Ca2MgSe3 (P-3m1) (on the lattice of Ca2MgS3) was studied in r2SCAN meta-GGA (remark: without LO-TO splitting), where its highest zone-center phonon frequency equals 329 cm⁻¹.
ordered In₀.₅Ga₀.₂₅Al₀.₂₅Se (C2) (+4.5% biaxial (001) strain at constant perpendicular cell length) was studied in DFT (PBEsol) (remark: without LO-TO splitting), where its highest zone-center phonon frequency equals 340 cm⁻¹.
Within PET-MAD-S 1.6 (machine-learned potential), tetragonal HfNNb<sub>2</sub> (P4/nmm) (remark: without LO-TO splitting) is found to have a highest zone-center phonon frequency of 548 cm⁻¹.
HfRuIrAl (F-43m) (+2% uniaxial strain along [111]) was studied in vdW-DF2 (remark: without LO-TO splitting), where its highest zone-center phonon frequency equals 245 cm⁻¹.